Task: estimate the HSE06 on r2SCAN+rVV10 geometries result for a vacuum-separated Hf0.5Zr0.5O2 (100) slab containing 6 cation planes and constructed from the non-centrosymmetric orthorhombic structure (space group Pca2_1) (c-axis polarization, alternating hafnium and zirconium planes, H2O uptake of 2 per 26 Å² per side) (remark: not checked against measurements; the bare film is only metastable; sensitive to the arrangement of H).
Answer: ionisation energy minus that of the adsorbate-free film (taken from the bulk valence band edge, mean of both sides) -1.65 eV

Task: estimate the r2SCAN-D4//ωB97X-D3(BJ) result for gaseous Zr(NMe2)3(O2CH) (name: tris(dimethylamido)(formato)zirconium) (remark: not checked against measurements; the ion is at best metastable).
Answer: adiabatic electron affinity (AEA) -0.14 eV and first VDE of the corresponding monoanion 0.28 eV